At the DFT-HSE06 level, BaSrFeRuO6 [R-3m] (2 + 2 superlattice) shows an average volume per atom of 12.4 A^3/atom. At the SevenNet-l3i5 (machine-learned potential) level, RbCsBr2Cl4 [P-3m1, No. 164] (3/3 superlattice) shows an average volume per atom of 35.2 A^3/atom. At the DFT-r2SCAN level, Co2WMoTi2Nb2 [P4mm, No. 99] (1/1 superlattice) shows an average volume per atom of 15.0 A^3/atom. According to DFT-PBEsol, Ag2SnAsP [P2/c] (2 + 2 superlattice) has an average volume per atom of 20.0 A^3/atom. At the DFT-HSE06 level, Mg2Ca6CN [P4/mmm, No. 123] (2/2 superlattice) shows an average volume per atom of 26.4 A^3/atom. At the DFT-r2SCAN level, ZnPd2Zr [P63/mmc, No. 194] shows an average volume per atom of 17.0 A^3/atom. According to PET-OMAD-S (machine-learned potential), Hf2CuPd [P21/m] (2 + 2 superlattice) has an average volume per atom of 17.1 A^3/atom. At the SevenNet-0 (machine-learned potential) level, Nb3Co [Pm-3n] shows an average volume per atom of 16.4 A^3/atom.